Nd₄GeS₃ (I4/mmm, No. 139) by r2SCAN+rVV10 -> elastic shear modulus 52 GPa, Young's modulus (Y) 130 GPa
La2NiRuO6 (P21/c) by r2SCAN -> elongation ratio of the Wulff shape 1.04, Wulff shape flatness 1.02, relative area of the most exposed facet family in the Wulff construction 21 %, mean surface energy of the equilibrium morphology 1.348 J/m², formation energy of a 5-nanometer particle -2.384 eV atom⁻¹, sphericity Ψ of the equilibrium particle shape 0.96